Formula  Symmetry  System  Theory  Remark  Result
GaIn₃N₂Sb₂  Pm  -  DFT-PBEsol  -  average volume per atom 21 A^3/atom
AlSc₃  Pm-3m  -  HSEsol  -  computed VBM–CBM gap 0.0 eV
Ti₂TaZrSi₄  Pmmm  -  DFT-PBEsol  -  formation energy -0.5 eV per atom
Ni₇CoSi₂Ge₂  Pm  at 10 GPa  DFT (r2SCAN)  -  average volume per atom 11 A^3/atom
Al₄RhLaSi₂  P4/mmm  -  hybrid DFT (HSE06)  -  frequency of the lowest Γ-point optical mode (negative values denote imaginary frequencies) 91.83 cm^-1
VMnO₄  Pmc2₁  -  r2SCAN+rVV10  -  average volume per atom 10 A^3/atom
C₄H₄N₈  P2₁/c  at 6 GPa  r2SCAN+D3(BJ)  doubtful  average electron effective mass 1.27 mₑ
HgZnCdMgSe₄  Pmm2  -  DFT-PBEsol  -  unit-cell parameter a 4.193 Å; lattice parameter b 4.204 Å; c lattice constant 11.94 Å; density 5.671 g/cm3; avg. NN distance rNN 2.553 Å